Computed values

When orthorhombic AlMgYSe4 in #74 is calculated with r²SCAN+rVV10, the E_f is -1.51 eV atom⁻¹.
When cubic InV6Ge in #200 is calculated with r2SCAN, the E_f is -0.15 eV atom⁻¹.
When orthorhombic RuY2B10 in #55 is calculated with r2SCAN, the E_f is -0.55 eV atom⁻¹.
Experiment gives WRb2Cl6 (Fm-3m) a formation enthalpy of -1429 kJ/mol (single crystal, 298 K). We ran r²SCAN+U+rVV10 on monoclinic WRb2Cl6 in #12 and found that its E_f is -1.69 eV atom⁻¹.
When tetragonal Ga16Co7Ti6 in #139 is calculated with r2SCAN, the E_f is -0.34 eV atom⁻¹.
We ran r2SCAN on monoclinic TiCr4RbSe8 in #12 and found that its E_f is -1.04 eV atom⁻¹.
When triclinic Au2Se6As2F12 in #2 is calculated with r²SCAN+rVV10, the E_f is -1.50 eV atom⁻¹.
When W2NiRu in P4/mmm is calculated with r2SCAN, the E_f is 0.03 eV atom⁻¹.